DFT results

Task: estimate the r²SCAN+U and HSE06 result for MnTiO₃ (manganese(II) titanate) in R3c.
Answer: largest squared electromechanical coupling factor for thickness-shear vibration 27.6 %, maximum effective transverse piezoelectric stress constant of a clamped thin film 2.63 C/m² and maximum harvesting FOM (e31,f)²/(ε_0ε_r) 19.2 GPa

Q: What does r2SCAN give for La3CuSnS7 in P63?
A: The largest squared electromechanical coupling factor for thickness-shear vibration is 22.4 %, the maximum effective transverse piezoelectric stress constant of a clamped thin film is 1.64 C/m² and the maximum harvesting FOM (e31,f)²/(ε_0ε_r) is 12.5 GPa.

Task: estimate the r²SCAN+rVV10 and r²SCAN result for Cd5TeSe4 in P3m1.
Answer: largest squared electromechanical coupling factor for thickness-shear vibration 2.6 %, maximum effective transverse piezoelectric stress constant of a clamped thin film 0.30 C/m² and maximum harvesting FOM (e31,f)²/(ε_0ε_r) 0.97 GPa

Q: What does r²SCAN+U and HSE06 give for MgFe2PdO6 in R3?
A: The largest squared electromechanical coupling factor for thickness-shear vibration is 0.6 %, the maximum effective transverse piezoelectric stress constant of a clamped thin film is 0.43 C/m² and the maximum harvesting FOM (e31,f)²/(ε_0ε_r) is 1.3 GPa.

Q: What does r²SCAN+rVV10 and HSE06 give for Al1 In1 Mn1 Se4 in I4̄?
A: The largest squared electromechanical coupling factor for thickness-shear vibration is 1.8 %, the maximum effective transverse piezoelectric stress constant of a clamped thin film is 0.20 C/m² and the maximum harvesting FOM (e31,f)²/(ε_0ε_r) is 0.5 GPa.

Q: What does PBEsol+U give for Ir1 La1 O6 Sb1 in P312?
A: The largest squared electromechanical coupling factor for thickness-shear vibration is 1.4 %, the maximum effective transverse piezoelectric stress constant of a clamped thin film is 0.50 C/m² and the maximum harvesting FOM (e31,f)²/(ε_0ε_r) is 1.7 GPa.

Task: estimate the r²SCAN+rVV10 and r²SCAN result for Ba2 Bi1 O1 Sb1 Sr2 in I4mm.
Answer: largest squared electromechanical coupling factor for thickness-shear vibration 3.0 %, maximum effective transverse piezoelectric stress constant of a clamped thin film 0.36 C/m² and maximum harvesting FOM (e31,f)²/(ε_0ε_r) 0.46 GPa

Task: estimate the r2SCAN result for Al2 Ge1 O7 Sr2 in P2₁.
Answer: largest squared electromechanical coupling factor for thickness-shear vibration 2.4 %, maximum effective transverse piezoelectric stress constant of a clamped thin film 0.35 C/m² and maximum harvesting FOM (e31,f)²/(ε_0ε_r) 1.7 GPa

Task: estimate the r2SCAN result for Bi5 La3 O12 in I4̄3m.
Answer: largest squared electromechanical coupling factor for thickness-shear vibration 0.0 %, maximum effective transverse piezoelectric stress constant of a clamped thin film 0.04 C/m² and maximum harvesting FOM (e31,f)²/(ε_0ε_r) 0.01 GPa

Task: estimate the r2SCAN result for Mg3BeAl8O16 in P63mc.
Answer: largest squared electromechanical coupling factor for thickness-shear vibration 0.0 %, maximum effective transverse piezoelectric stress constant of a clamped thin film 0.06 C/m² and maximum harvesting FOM (e31,f)²/(ε_0ε_r) 0.05 GPa

Q: What does r2SCAN give for Be1 S2 Zn1 in R3m?
A: The largest squared electromechanical coupling factor for thickness-shear vibration is 0.2 %, the maximum effective transverse piezoelectric stress constant of a clamped thin film is 0.13 C/m² and the maximum harvesting FOM (e31,f)²/(ε_0ε_r) is 0.24 GPa.

Task: estimate the r²SCAN+U and HSE06 result for Ba1 F7 Fe1 Ni1 in Cc.
Answer: largest squared electromechanical coupling factor for thickness-shear vibration 0.6 %, maximum effective transverse piezoelectric stress constant of a clamped thin film 0.20 C/m² and maximum harvesting FOM (e31,f)²/(ε_0ε_r) 0.5 GPa

Q: What does r2SCAN give for Al1 C1 O1 Y1 in P6₃mc?
A: The largest squared electromechanical coupling factor for thickness-shear vibration is 6.9 %, the maximum effective transverse piezoelectric stress constant of a clamped thin film is 1.21 C/m² and the maximum harvesting FOM (e31,f)²/(ε_0ε_r) is 10.3 GPa.

Task: estimate the r²SCAN+rVV10 and r²SCAN result for ordered WSe₀.₅S₁.₅ in P6̄m2.
Answer: largest squared electromechanical coupling factor for thickness-shear vibration 0.0 %, maximum effective transverse piezoelectric stress constant of a clamped thin film 0.00 C/m² and maximum harvesting FOM (e31,f)²/(ε_0ε_r) 0 GPa

Task: estimate the r2SCAN result for Nb1 O4 Sn1 in Cm.
Answer: largest squared electromechanical coupling factor for thickness-shear vibration 3.9 %, maximum effective transverse piezoelectric stress constant of a clamped thin film 2.19 C/m² and maximum harvesting FOM (e31,f)²/(ε_0ε_r) 14.6 GPa

Q: What does r2SCAN give for B3 Cs1 Ge1 O7 in Pna2₁?
A: The largest squared electromechanical coupling factor for thickness-shear vibration is 0.6 %, the maximum effective transverse piezoelectric stress constant of a clamped thin film is 0.11 C/m² and the maximum harvesting FOM (e31,f)²/(ε_0ε_r) is 0.26 GPa.